According to B2GP-PLYP-D3(BJ)//ωB97X-D3(BJ), the gas-phase EI fragmentation P(SH) + e⁻ → [SH]⁺ + P + 2e⁻ (remark: not checked against measurements; a ground state's spin is unsure) has a thermochemical onset at 0 K of 12.95 eV.
At the DFT-r2SCAN level, aluminum-site molybdenum in GaAl₃P₄ (P4̄3m) (an ordered alloy) (remark: this charge state isn't settled) shows a molybdenum Bader net charge at a total defect charge of 0 of 0.95 e.
According to DFT-r2SCAN, the rock-salt TiN(001) / fcc Rh(111) junction (listed from the bottom up, matched at 11:16 surface cells, strained by up to 1.2%, each crystal's close-packed rows turned from the last one's by 4°) (remark: this method missed its lab check; an idealized interface; it has moments that may be an artifact) has a work of adhesion between TiN (bottom) and Rh (top) of 2.13 J/m².
At the rev-vdW-DF2 + harmonic transition-state theory level, H penetration into Rh(110) (1.6 H atoms/nm², from its most stable site up to 2.15 Å deep to that 2.15 to 4.3 Å deep, no tunneling) shows a common logarithm of the first-order rate constant (s⁻¹) at 200 °C of 7.8, a common logarithm of the first-order rate constant (s⁻¹) at 300 °C of 8.7 and a common logarithm of the first-order rate constant (s⁻¹) at 400 °C of 9.3.